DFT results

At the DFT (PBEsol) level, Al2TaNbO8 (Immm) shows an ε_∞ (isotropic average) of 4.918 and a directionally averaged long-wavelength refractive index of 2.218.

Experiment gives TlBr (Pm-3m) an electronic permittivity of 5.4 (square of refractive index). Experiment gives TlBr (cubic, Pm-3m) a refractive index of 2.339 (at 10000 nm). According to SOGGA, rock-salt TlBr has an ε_∞ (isotropic average) of 5.497, a directionally averaged long-wavelength refractive index of 2.345 and a linear birefringence (e-ray index minus o-ray index) of 0.000.